According to PBEsol, TiVPd4 (space group C2/m) has an elastic Debye temperature of 368.2 K.
At the PET-OMAD-S+D3(BJ) (machine-learned potential) level, C16H4F6P2Se2 (space group P-1) (at 1.5 GPa) (remark: doubtful: it relaxed to a cell whose proportions differ from the given one's by over 8%) shows a volume of 11.2 Å³/atom.
At the PBEsol level, triclinic CuO8P2Zn2 (space group #2) ((100)-plane biaxial strain: -2.4%) shows a volume of 10.8 Å³/atom.
At the PBEsol level, rhombohedral LaO6Ru2Sc (space group #146) shows a calculated band gap of 0.00 eV.
At the PBEsol level, tetragonal Pd8W (space group #139) shows a lowest optical phonon at the zone centre (negative if imaginary) of 112.1 cm⁻¹.
At the PBEsol level, cubic O3TiV (space group #221) (remark: not the ground state) shows an energy of formation of -2.00 eV/atom.
According to MACE-MPA-0 (machine-learned potential), orthorhombic HfP4Ti2 (space group #71) has a lowest optical phonon at the zone centre (negative if imaginary) of 71.72 cm⁻¹.
According to Stillinger-Weber (force field), trigonal ordered Cd0.5Zn0.5Se (space group #156) (-3.6% (0001) biaxial strain, out-of-plane dimension fixed) has a lowest optical phonon at the zone centre (negative if imaginary) of 77.73 cm⁻¹.
At the rVV10 level, monoclinic Al2Te5 (space group #15) shows a density of 4.905 g/cm³, a mean distance to the nearest neighbour of 2.708 Å, a lattice constant a of 16.21 Å, a lattice constant b of 4.243 Å, a lattice constant c of 41.51 Å and a β of the conventional cell of 100.2 °.
According to PBEsol, cubic MoTa2Ti (space group #216) has a longitudinal speed of sound in a polycrystal of 4.583 km/s, a transverse speed of sound in a polycrystal of 2.027 km/s and an elastic Debye temperature of 267.5 K.
At the PET-OMat-S (machine-learned potential) level, monoclinic Ga2GeMn2Y2 (space group #12) shows a volume of 19.6 Å³/atom.
At the r²SCAN level, orthorhombic Rh2Si2U (space group #69) shows an energy of formation of -0.97 eV/atom.